Calculated properties

a (101̄0)-oriented WAs surface [P6₃mc] (10.5 Å film) was studied in revPBE, where its N(E) within ~0.4 eV of E_F equals 0.492 states/eV per atom.
Sc₅InO₉ [Cm] was studied in DFT (PBE) (remark: doubtful: it includes the strain energy of another functional's geometry), where its formation energy per atom equals -3.21 eV per atom.
An ultrathin sheet of SnO (tin monoxide) [Pmn2₁] (3 layers) was studied in DFT-LDA, where its cleavage energy E_cl equals 0.39 J/m².
Within DFT (PBEsol), the (110) surface of CsRbPtCl6 [F-43m] (7.4 Å film) is found to have a CBM depth below vacuum of 4.68 eV.